First-principles data

LiZn2ScO4 in I-42m, same cell size and shape as LiZn2GaO4; DFT-HSE06; calculated smallest direct gap: 4.726 eV
Ta2Ru4NiPt in P4/mmm; DFT-r2SCAN; volume: 14.3 Å³ per atom
Sc3RuIr2Ga3 in P-62m; vdW-DF-cx (remark: doubtful); density of states within about 0.2 eV of the Fermi level: 0.769 states/eV per atom
Cs2InBr5 in P4/mmm; PET-OMat-S (machine-learned potential); bulk modulus: 9 GPa
CrPd2Au6 in C2/m; MACE-MPA-0 (machine-learned potential); energy of formation: -0.04 eV per atom
Au5Ag4 in I4/mmm; OFR2 (remark: doubtful: it includes the strain energy of another functional's geometry); energy of formation: -0.05 eV per atom
CoRhNiAg in Cmm2; DFT-HSE06; calculated band gap: 0.00 eV
C28H30O2S2 in P-1, external pressure of 4 GPa; r²SCAN+D3(BJ) (remark: doubtful: the cell isn't fully relaxed); hole mass (harmonic mean over directions): 1.446 m_e
C24H15BiF6O8S8 in P-1; rVV10 (remark: doubtful); mean electron mass: 2.52 electron masses
C3Te8 in P-1, at 1 GPa; r²SCAN+D3(BJ); calculated smallest direct gap: 0.505 eV
KAgHgS2 in C2/m; SevenNet-l3i5 (machine-learned potential); lowest optical phonon at the zone centre (negative if imaginary): 18.75 cm⁻¹
TaW4Co4 in I4/mmm; DFT-PBEsol; volume: 13.4 Å³ per atom
TaCo2 in Fd-3m, (001) plane strained biaxially by +0.75%; DFT-PBEsol; density: 13.43 g/cm³; mean distance to the nearest neighbour: 2.481 Å; shortest distance from Co to its first shell of neighbours: 2.350 Å; longest distance from Co to its first shell of neighbours: 2.366 Å; strain normal to the (001) plane: -0.665 % [expt.: unstrained TaCo2 (α, MgZn2 type, P63/mmc): density 12.73 g/cm³ (X-ray density, X-ray diffraction)]
GeSn4S7Se3 in P3m1; DFT-HSE06; calculated band gap: 0.75 eV
Y2Zn2In in P4/mbm; r²SCAN-L (remark: doubtful); density of states within about 0.2 eV of the Fermi level: 0.668 states/eV per atom
Ba4PtAu in C2/m; DFT (LDA); density of states within about 0.2 eV of the Fermi level: 0.606 states/eV per atom